First-principles data

ordered Sn<sub>0.25</sub>Ge<sub>0.75</sub>O<sub>2</sub> (P2/m), neutral V<sub>O</sub> (site 4 of 4), 48-atom supercell, referenced to the pure elements by HSE06 hybrid DFT (remark: doubtful: it includes the strain energy of another functional's geometry) → defect formation enthalpy ΔH<sub>f</sub> 5.06 eV
PdAu<sub>2</sub>Cu<sub>2</sub>Zn<sub>2</sub> (C2/m), (001) facet, d<sub>slab</sub> = 6.3 Å by DFT (PBEsol) → E<sub>vac</sub> − E<sub>F</sub> 4.80 eV
Ca<sub>2</sub>RhPdSn<sub>4</sub> (Amm2), Mn<sub>Rh</sub>, 1 out of 4 by DFT (PBEsol) → average DOS within approximately ±0.4 eV of the Fermi level 0.435 states/eV per atom, near-E<sub>F</sub> spin polarization -13.01 %, net spin magnetisation per cell 2.872 Bohr magnetons, largest local spin magnetic moment μ<sub>spin</sub> 3.059 Bohr magnetons
Ti<sub>2</sub>TaFe (P4/mmm), (110) facet, d<sub>slab</sub> = 12.6 Å by HSE06 hybrid DFT (remark: doubtful: it includes the strain energy of another functional's geometry) → surface energy per unit area 2.48 J/m²
Sr2AgGa3Ge4 (P-4m2), neutral Ga vacancy (5-fold site), 30-atom cell, from the pure elements by r2SCAN meta-GGA (remark: doubtful) → defect formation enthalpy ΔH<sub>f</sub> 0.67 eV
CoAl<sub>3</sub> (Cmcm), neutral Al<sub>Co</sub>, 24-site supercell, μ_Al at the Al-rich limit by DFT (PBEsol) → defect formation enthalpy ΔH<sub>f</sub> 0.78 eV
KO (Cmce) by HSE06 hybrid DFT → computed band-gap energy 3.97 eV
MnCoPt<sub>2</sub>Ni<sub>2</sub> (P2/m), (001) facet, d<sub>slab</sub> = 12.7 Å by HISS → computed band-gap energy 0.00 eV
Ta<sub>3</sub>Nb<sub>2</sub>CrC<sub>6</sub> (P3m1), Fe<sub>Cr</sub>, 1 out of 4 by HSE06 hybrid DFT → average DOS within approximately ±0.4 eV of the Fermi level 0.242 states/eV per atom, near-E<sub>F</sub> spin polarization -12.30 %, net spin magnetisation per cell 11.24 Bohr magnetons, largest local spin magnetic moment μ<sub>spin</sub> 3.647 Bohr magnetons
K<sub>4</sub>H<sub>3</sub>F (I4/mmm), (100) facet, d<sub>slab</sub> = 5.5 Å by HSE06 hybrid DFT → valence band maximum below the vacuum level 4.44 eV
Y2BiSbO8 (Cmmm) by DFT (PBEsol) → a-axis length 6.900 Å, b-axis lattice constant 7.214 Å, unit-cell parameter c 6.650 Å
Zr<sub>3</sub>CoAl<sub>3</sub>Sn<sub>2</sub> (P31m) by DFT (PBEsol) → average DOS within approximately ±0.4 eV of the Fermi level 0.595 states/eV per atom, near-E<sub>F</sub> spin polarization -0.90 %, largest local spin magnetic moment μ<sub>spin</sub> 0.633 Bohr magnetons